First-principles data

Crystal	Symmetry	System	Theory	Result
orthorhombic Ti$_{2}$BN	Cmcm	-	DFT-HSE06	computed electronic band gap 0.00 eV
tetragonal NaAgIn$_{2}$Te$_{4}$	I$\bar{4}$2m	Cd substitutional on In, 1-in-8 replacement	PET-MAD-S 1.6+D3(BJ) (machine-learned potential)	energy of substitution 0.47 eV
Cs3PS3	R3m	-	DD-RSH-CAM	computed largest spacing between adjacent energy levels near the Fermi level 4.336 eV; computed electronic gap between occupied and empty levels 4.336 eV
hexagonal Yb$_{5}$Si$_{3}$ (10$\bar{1}$1) surface	P6$_{3}$/mcm	film 9.5 angstroms in thickness	DFT-PBEsol	γ$_{surf}$ 0.98 J/m2
NbWS3Se	-	sheet	DFT-r2SCAN	cell parameter a 3.311 Å; lattice constant b 5.740 Å; thickness d from the bottommost to the topmost atom 3.245 Å
tetragonal MoIr$_{2}$Al (110) surface	P4/mmm	film 4.0 angstroms in thickness	MS-PBEl	electron work function 4.81 eV
ZrNbNiP	P21/m	(010) surface, 3.6 Å film	TM	density of electronic states g(E) within roughly 0.2 eV on either side of the Fermi level 0.813 states/eV per atom
tetragonal Mg$_{5}$Zr$_{4}$	I4/mmm	-	DFT-r2SCAN	K$_{0}$ 61 GPa